DFT results

compound, symmetry, theory, magnetization M [μB per atom]
Hf2BTe, P63/mmc, DFT (r2SCAN), 0.0
BaCu14O8, P3121, r2SCAN+U, 0.0
Cu2CdSiTe2Se2, Fmm2, r2SCAN+rVV10, 0.0
Sc7O8, Fm-3m, DFT-PBEsol, 0.0
SrBi2SnS5, P3m1, DFT (r2SCAN), 0.0
RaPb, Cmcm, DFT (r2SCAN), 0.0
Ta2WOs, Fm-3m, DFT (r2SCAN), 0.0
MoRu3BeSi2, Pnma, DFT (r2SCAN), 0.0
BeAl2O4, Fd-3m, DFT (r2SCAN), 0.0
La5Mo2O12, C2, r2SCAN+U, 0.0
pyrite-type PdS2, Pa-3, DFT (r2SCAN), 0.0
BaRe4B4, P42/n, DFT (r2SCAN), 0.0